DFT results

Q: What does rSCAN give for ScInGa2O6 (space group R3)?
A: The computed E_gap is 3.7 eV.

Q: What does PBEsol give for a neutral interstitial H atom in NiBe (space group P4/mmm, No. 123) (biaxial ε∥ = -0.8% on (001), 32 atoms/cell)?
A: The largest atomic shift in the host crystal is 0.205 Å.

Task: estimate the PBEsol result for a Sb-on-Si substitution (site 1 of 2) in ordered Mg0.5Zn0.5SiO3 (space group R3, No. 146) (substituted fraction x = 1/8).
Answer: lattice parameter a 4.851 Å, lattice constant c 13.74 Å, avg. dopant–NN distance (6 neighbors) 2.079 Å and change in average atomic volume 4.607 %

Q: What does rev-vdW-DF2 give for the (100) surface of WMoN2 (space group Imm2) (4.3 Å film)?
A: The workfunction is 4.5 eV.

Task: estimate the PBE+D3(BJ) result for a N-on-S substitution (site 1 of 4) in ordered W0.25Mo0.75S2 (space group Pmm2, No. 25) (substituted fraction x = 1/16).
Answer: substitution energy 1.8 eV

Q: What does PW91 give for ordered Ba0.5Ca0.5RuO3 (space group Fm-3m, No. 225)?
A: The computed E_gap is 0.0 eV.

Task: estimate the PBE result for a H-on-N substitution in δ-hafnium nitride (substituted fraction x = 1/16).
Answer: lattice parameter a 4.533 Å, avg. dopant–NN distance (6 neighbors) 2.248 Å and change in average atomic volume -0.081 %

Task: estimate the AM05 result for the (110) surface of W2CoNi (space group Pmmm) (4.3 Å film).
Answer: computed E_gap 0.0 eV

Q: What does HSE06 give for a Sb-on-S substitution in a sheet of HfS2 (hafnium disulfide) (with 4.17% antimony)?
A: The highest spin moment of any atom is 0.284 μ_B.

Task: estimate the PBEsol result for a neutral missing O atom in Y2O2Te (yttrium oxytelluride) (space group I4/mmm, No. 139) (relative to the pure elements, supercell of 25 atoms).
Answer: formation energy 6.4 eV

Q: What does PET-OMat-S (machine-learned potential) give for ordered CdSe0.5Te0.5 (11-20) (space group P3m1, No. 156) (4.5-Å-thick slab)?
A: The surface energy σ is 0.2 J/m^2.

Q: What does SevenNet-l3i5+D3(BJ) (machine-learned potential) give for a 2D form of SnO2 (tin dioxide) (space group P-3m1, No. 164) (thickness 1 layer)?
A: The heat of formation is -1.5 eV atom⁻¹.

Q: What does r²SCAN+rVV10 give for Mn substituting for V in VN (space group P63/mmc) (1 in 18) (remark: doubtful)?
A: The N(E) within ~0.4 eV of EF is 0.488 states/eV per atom.

Task: estimate the LDA result for a neutral missing P atom in FePO3 (space group R3m, No. 160) (relative to the pure elements, supercell of 40 atoms) (remark: doubtful: it includes the strain energy of another functional's geometry).
Answer: formation energy 4.5 eV

Task: estimate the PBEsol result for ε-FeSi-type nickel monosilicide (001) (6.7-Å-thick slab).
Answer: workfunction 4.7 eV
When NiSi (Pnma) is measured, the work function is 4.84 eV (approximate value).

Task: estimate the BLYP result for tetragonal scheelite BVO (001) (space group I41/a, No. 88) (11.6-Å-thick slab) (remark: doubtful: it includes the strain energy of another functional's geometry).
Answer: surface energy σ 0.2 J/m^2

Q: What does PBE give for a 2D form of TaS2 (tantalum disulfide)?
A: The workfunction is 6.0 eV.

Task: estimate the HSE06+D3(BJ)-ATM result for ordered Sn0.5Si0.5O2 (space group P-421m, No. 113).
Answer: computed minimum direct energy gap 3.586 eV

Q: What does PBE give for the (110) surface of CoTi (space group Pm-3m) (12.5 Å film) (remark: doubtful: it includes the strain energy of another functional's geometry)?
A: The surface energy σ is 1.8 J/m^2.

Q: What does PBEsol give for alpha-VSr2O4 (001) (6.4-Å-thick slab)?
A: The N(E) within ~0.2 eV of EF is 0.410 states/eV per atom, the spin polarisation of the electronic states near the Fermi level is 83.98 % and the highest spin moment of any atom is 0.687 μ_B.

Q: What does HSE06@PBE give for 3C-aluminum nitride (110) (6.2-Å-thick slab)?
A: The computed E_gap is 3.7 eV.
In experiments on bulk AlN (zincblende, F-43m), the band gap is 5.34 eV.

Task: estimate the RPBE result for a (10-10)-oriented surface of MgS (magnesium sulfide) (space group P63mc, No. 186) (3.5-Å-thick slab).
Answer: EA 2.0 eV

Task: estimate the HSEsol result for As substituting for Se in KNaSe (space group F-43m) (1 in 8).
Answer: computed largest eigenvalue gap in the neighborhood of the Fermi level 1.515 eV, computed energy gap between occupied and unoccupied states 0.000 eV, total magnetization of the cell 1 μ_B and highest spin moment of any atom 0.600 μ_B

Q: What does HSE06@PBE give for CdSr5O6 (space group Pmmm, No. 47)?
A: The computed E_gap is 3.6 eV.

Task: estimate the PBEsol result for a neutral Ni-on-Co antisite defect in NiCoO3 (space group R-3, No. 148) (40 atoms/cell).
Answer: mean radial shift ⟨Δr⟩ of the defect's first neighbours (negative if inward) 0.027 Å and largest atomic shift in the host crystal 0.031 Å

Q: What does r²SCAN+D3(BJ)-ATM give for a 2D form of PtSnSe4 (space group C2/m, No. 12) (2-layer-thick film)?
A: The valence band maximum below the vacuum level is 5.7 eV.

Task: estimate the PET-MAD-S 1.6 (machine-learned potential) result for the (100) surface of CuAl5 (space group Cmmm) (3.9 Å film).
Answer: surface energy σ 1.1 J/m^2

Q: What does r2SCAN give for Nb at a substitutional site in W (tungsten) (space group Im-3m, No. 229) (with 12.5% niobium) (remark: doubtful: the k-mesh, or the interpolation on it, may be too coarse)?
A: The N(E) within ~0.4 eV of EF is 0.399 states/eV per atom.

Task: estimate the PET-OMAD-S+D3(BJ) (machine-learned potential) result for wurtzite zinc oxide (10-10) (space group P63mc, No. 186) (11.2-Å-thick slab).
Answer: surface energy σ 1.3 J/m^2

Task: estimate the r2SCAN result for Ti3Ta2NbC6 (space group P2/m).
Answer: volume 11 Å^3/atom

Q: What does PBEsol give for an Al-on-Ge substitution (next to 6 Co and 3 Ti) in Co3Ti3Ge2Si (space group P3, No. 143) (substituted fraction x = 1/6)?
A: The N(E) within ~0.4 eV of EF is 0.731 states/eV per atom.

Q: What does PBEsol give for a (11-20)-oriented surface of Ba2N (dibarium nitride) (space group R-3m, No. 166) (7.8-Å-thick slab)?
A: The N(E) within ~0.2 eV of EF is 0.395 states/eV per atom.